amorphous Ti72W18N10 (melt-quenched) was studied in DFT-PBEsol (remark: a learned potential made the glass), where its d_min(N–N) equals 2.75 Å, its min. N-to-W NN distance equals 2.02 Å, its min. N-to-Ti NN distance equals 1.94 Å, its d_min(W–W) equals 2.45 Å, its min. W-to-Ti NN distance equals 2.40 Å and its d_min(Ti–Ti) equals 2.27 Å.